First-principles data

[r²SCAN] orthorhombic La₂PtZn in #38: interband imaginary permittivity ε″ at 3 eV = 8.4, interband imaginary permittivity ε″ at 5 eV = 6.5
[r²SCAN] URu4B4 in I41/acd: interband imaginary permittivity ε″ at 3 eV = 20, interband imaginary permittivity ε″ at 5 eV = 9.5
[r²SCAN] tetragonal Ti₂Ir₂PdCuAl₂ in #115: interband imaginary permittivity ε″ at 3 eV = 13, interband imaginary permittivity ε″ at 5 eV = 10
[r²SCAN+rVV10] rhombohedral Ca₂PdGa in #160: interband imaginary permittivity ε″ at 3 eV = 2.9, interband imaginary permittivity ε″ at 5 eV = 3.6
[r²SCAN] cubic K₃Cd₄F₁₂ in #204: interband imaginary permittivity ε″ at 0.5 eV = 0.84, interband imaginary permittivity ε″ at 0.75 eV = 0.23, interband imaginary permittivity ε″ at 1 eV = 0.09, interband imaginary permittivity ε″ at 1.25 eV = 0.23, interband imaginary permittivity ε″ at 1.5 eV = 0.41, interband imaginary permittivity ε″ at 2 eV = 0.28
[r²SCAN] orthorhombic Rh₂B in #62: interband imaginary permittivity ε″ at 0.5 eV = 111, interband imaginary permittivity ε″ at 0.75 eV = 70, interband imaginary permittivity ε″ at 1 eV = 54, interband imaginary permittivity ε″ at 1.25 eV = 36, interband imaginary permittivity ε″ at 1.5 eV = 36, interband imaginary permittivity ε″ at 2 eV = 26
[r²SCAN] Hf3Ti2Al4 in C2/m: interband imaginary permittivity ε″ at 0.5 eV = 63, interband imaginary permittivity ε″ at 0.75 eV = 47, interband imaginary permittivity ε″ at 1 eV = 32, interband imaginary permittivity ε″ at 1.25 eV = 29, interband imaginary permittivity ε″ at 1.5 eV = 23, interband imaginary permittivity ε″ at 2 eV = 21
[r²SCAN] orthorhombic LaInSnGe in #47: interband imaginary permittivity ε″ at 0.5 eV = 78, interband imaginary permittivity ε″ at 0.75 eV = 48, interband imaginary permittivity ε″ at 1 eV = 38, interband imaginary permittivity ε″ at 1.25 eV = 33, interband imaginary permittivity ε″ at 1.5 eV = 26, interband imaginary permittivity ε″ at 2 eV = 18
[r²SCAN] hexagonal SrPt₃Cu₂ in #191: interband imaginary permittivity ε″ at 0.5 eV = 26, interband imaginary permittivity ε″ at 0.75 eV = 21, interband imaginary permittivity ε″ at 1 eV = 23, interband imaginary permittivity ε″ at 1.25 eV = 44, interband imaginary permittivity ε″ at 1.5 eV = 37, interband imaginary permittivity ε″ at 2 eV = 25
[r²SCAN] orthorhombic SrAu₃Ga₅ in #63: interband imaginary permittivity ε″ at 0.5 eV = 75, interband imaginary permittivity ε″ at 0.75 eV = 72, interband imaginary permittivity ε″ at 1 eV = 50, interband imaginary permittivity ε″ at 1.25 eV = 43, interband imaginary permittivity ε″ at 1.5 eV = 37, interband imaginary permittivity ε″ at 2 eV = 25
[r²SCAN] HfTiAs in P4/nmm: interband imaginary permittivity ε″ at 0.5 eV = 47, interband imaginary permittivity ε″ at 0.75 eV = 33, interband imaginary permittivity ε″ at 1 eV = 25, interband imaginary permittivity ε″ at 1.25 eV = 26, interband imaginary permittivity ε″ at 1.5 eV = 23, interband imaginary permittivity ε″ at 2 eV = 19
[r²SCAN] tetragonal Au₅As in #123: interband imaginary permittivity ε″ at 3 eV = 9.3, interband imaginary permittivity ε″ at 5 eV = 6.2
[r²SCAN] cubic MgPdCuSi in #216: interband imaginary permittivity ε″ at 0.5 eV = 32, interband imaginary permittivity ε″ at 0.75 eV = 5.8, interband imaginary permittivity ε″ at 1 eV = 1.6, interband imaginary permittivity ε″ at 1.25 eV = 0.77, interband imaginary permittivity ε″ at 1.5 eV = 0.69, interband imaginary permittivity ε″ at 2 eV = 8.1
[r²SCAN+rVV10] Pt3Bi4Te2 in P31m: interband imaginary permittivity ε″ at 3 eV = 13, interband imaginary permittivity ε″ at 5 eV = 5.9
[r²SCAN+rVV10] rhombohedral Y₂InS in #166: interband imaginary permittivity ε″ at 3 eV = 7.4, interband imaginary permittivity ε″ at 5 eV = 7.0
[r²SCAN+rVV10] inverse perovskite Ba₃PbO: interband imaginary permittivity ε″ at 0.5 eV = 14, interband imaginary permittivity ε″ at 0.75 eV = 14, interband imaginary permittivity ε″ at 1 eV = 12, interband imaginary permittivity ε″ at 1.25 eV = 11, interband imaginary permittivity ε″ at 1.5 eV = 11, interband imaginary permittivity ε″ at 2 eV = 13